DFT results

Crystal  Symmetry  Case  Functional  Remark  Result  experiment
LaScB2O6  R-3  -0.75% uniaxial strain along [11-20]  PBEsol  -  E_strained − E_unstrained 0.339 meV atom⁻¹; longitudinal stress in uniaxial tension (+) or compression (−) -1.105 GPa  -
Sc2InAlO6  R3  R3 site ordering, fraction of unlike pairs = 54%  PBEsol  doubtful: it includes the strain energy of another functional's geometry  heat of formation -3.01 eV/atom  -
In6GaTe6Se  R3m  +2% biaxial strain in the (0001) plane, other dimensions held  PBEsol  -  average nearest-neighbor distance 3.046 Å; distance from selenium to the closest atom in its first coordination shell 2.917 Å; longest Se bond length in the first coordination shell 2.927 Å  -
TaTiC2  P63mc  at 5 GPa  optB88-vdW  -  average volume per atom 12.4 Å^3/atom  -
Ru2Rh  Cmcm  uniaxial strain ∥ [100]: -1.6%  r²SCAN  -  cell parameter a 2.662 Å; unit cell dimension b 14.15 Å; c lattice constant 4.300 Å; density 12.51 g cm⁻³; average nearest-neighbor distance 2.644 Å; distance from rhodium to the closest atom in its first coordination shell 2.643 Å  -
GaBP2  P-4m2  -  r²SCAN  -  second-order elastic constant C13 74.17 GPa; second-order elastic constant C33 237.8 GPa; second-order elastic constant C44 95.46 GPa; Poisson's ratio from the Hill-averaged bulk and shear moduli 0.214; Vickers hardness HV from an empirical formula 12.90 GPa; polycrystalline longitudinal sound velocity 7.934 km s⁻¹  -
In2S3  R-3c  -  LDA  -  heat of formation -0.67 eV/atom  In2S3 (I41/amd): formation enthalpy = -355.8 kJ/mol (298 K)
T2-MgAl2C2  -  (11-20) in-plane biaxial strain of -1.6%  LDA  -  E_strained − E_unstrained 5.930 meV atom⁻¹; average in-plane stress (tensile positive) -5.359 GPa  -
hexagonal La2O3  -  uniaxial strain ∥ [0001]: +2%  LDA  -  theoretical direct band gap 3.842 eV  La2O3 (C-form, Ia-3): optical gap = 5.6 eV (film, onset of strong absorption, UV absorption edge)
Hf2VC3  P21/m  -  r²SCAN  -  heat of formation -0.89 eV/atom  -
LiBiTe2  R-3m  -  SevenNet-0 (machine-learned potential)  -  heat of formation -0.56 eV/atom  -
BaSr2Ru3O9  P4/mmm  -  MACE-MPA-0 (machine-learned potential)  -  bulk modulus K 167 GPa  -